Simulation summary

Q: What does RPBE give for half-Heusler ZrCoSb [F-43m, cubic]?
A: The calculated E_gap is 1.06 eV.

Task: estimate the HSE06 with spin-orbit coupling result for Ag7PbP3S12 [P21/c, monoclinic] (based on the r2SCAN crystal structure).
Answer: calculated E_gap 2.36 eV
Experimentally, Ag7PbP3S12 (monoclinic) has a band gap of 2.09 eV.